formula  functional  elastic stiffness C44 [GPa]  elastic stiffness C55 [GPa]  elastic stiffness C66 [GPa]
α-CrPO4-type SrCo2FeP3O12  r2SCAN+U  48.0  62.6  52.6